Calculated properties

Task: estimate the HISS result for a (100)-oriented β-KBH4 surface (thickness t = 4.6 Å) (remark: doubtful: it includes the strain energy of another functional's geometry).
Answer: surface energy 0.20 J/m2

Task: estimate the PBEsol result for MnPtNi2 (I-4m2).
Answer: density of states within about 0.4 eV of the Fermi level 1.235 states/eV per atom and largest spin moment on one atom 3.085 μB

Q: What does PBEsol give for Ta2Mo (I4/mmm)?
A: The formation energy is -0.15 eV/atom.

Task: estimate the vdW-DF-C09 result for a neutral missing Ag atom (site 1 of 3) in Ba4Ag3Ga (Pmm2) (32 atoms per supercell, pure elements as reference) (remark: doubtful: it includes the strain energy of another functional's geometry).
Answer: formation energy 1.14 eV

Q: What does HSE06 give for a (11-20)-oriented NaLi2LaP2 surface (P-3m1) (thickness t = 6.4 Å)?
A: The calculated smallest direct gap is 1.493 eV.

Q: What does SCAN give for a 2D sheet of TaO2I (Cmcm) (number of layers: 2)?
A: The electron affinity is 4.80 eV.

Task: estimate the MACE-MPA-0 (machine-learned potential) result for HfTiAu8Zn6 (Cmmm).
Answer: formation energy -0.27 eV/atom

Task: estimate the r2SCAN+SOC result for SrGa5 (P6/mmm) (remark: doubtful: it includes the strain energy of another functional's geometry).
Answer: formation energy -0.26 eV/atom

Task: estimate the optB88-vdW result for the (001) surface of IrRh2 (I41/amd) (11.4 Å film).
Answer: density of states within about 0.2 eV of the Fermi level 1.343 states/eV per atom

Task: estimate the PBEsol result for TaCrB4 (P6/mmm).
Answer: density of states within about 0.4 eV of the Fermi level 0.451 states/eV per atom, spin polarisation near the Fermi level 33.29 % and largest spin moment on one atom 1.599 μB

Q: What does r2SCAN give for a (100)-oriented Au3Ag2In surface (Pmmn) (thickness t = 9.6 Å)?
A: The work function is 4.76 eV.

Task: estimate the BEEF-vdW result for a (110) film of ScAuAgGa (about 9 Å thick, with Cu for the outermost Ag).
Answer: density of states within about 0.2 eV of the Fermi level 0.474 states/eV per atom